Simulation summary

When MgLaZn2In (F222, No. 22) is calculated with DFT-PBEsol, the volume is 21.9 A^3/atom.
We ran DFT-r2SCAN on Pt2Ni3GeSi3 (Amm2, No. 38) and found that its average DOS within approximately ±0.4 eV of the Fermi level is 0.363 states/eV per atom.